{"formula": "CuBS2", "sg": "I-42d", "xc": "PET-OMAD-S (machine-learned potential)", "average volume per atom [Å³ per atom]": 13.8}